{"compound": "Ge1 O4 Si1", "space_group": "No. 69", "method": "PBEsol", "energy of formation [eV/atom]": -2.11}
{"compound": "Au1 In1 Si1", "space_group": "No. 107", "method": "r2SCAN", "density of states within about 0.2 eV of the Fermi level [states/eV per atom]": 0.399, "mean Fermi velocity [10⁵ m/s]": 10.97}
{"compound": "S1 Se2 Sn4 Te1", "space_group": "No. 25", "system": "-2% biaxial strain in the (001) plane", "method": "PET-MAD-S 1.6 (machine-learned potential)", "volume [Å³/atom]": 28.1}
{"compound": "Br1 Ca1 Cl1", "space_group": "No. 10", "system": "+2.4% biaxial strain in the (001) plane", "method": "PBEsol", "longest distance from Br to its first shell of neighbours [Å]": 2.886, "strain normal to the (001) plane [%]": -4.298}
{"compound": "BaAg2Pb", "space_group": "R-3m", "system": "-2% uniaxial strain along [0001]", "method": "PBEsol", "lattice constant a [Å]": 4.932, "lattice constant c [Å]": 16.17, "density [g/cm³]": 8.192, "mean distance to the nearest neighbour [Å]": 3.007, "shortest distance from Ba to its first shell of neighbours [Å]": 3.296, "longest distance from Ba to its first shell of neighbours [Å]": 3.921}
{"compound": "Y3InGa3AlN8", "space_group": "Pm", "system": "+3% uniaxial strain along [001], other dimensions held", "method": "PET-OMAD-S+D3(BJ) (machine-learned potential)", "energy relative to the unstrained cell [meV/atom]": 8.258, "uniaxial stress, positive in tension [GPa]": 6.271}
{"compound": "Li2Mg3As2Se", "space_group": "P4/mmm", "method": "PBE", "volume [Å³/atom]": 19.0}
{"compound": "Li1 Mg2 Pt1", "space_group": "No. 225", "method": "LDA", "remark": "without LO-TO splitting", "top optical phonon [cm-1]": 372}